Calculated properties

[r2SCAN] ZnYMg (space group #189): formation energy per atom = -0.33 eV per atom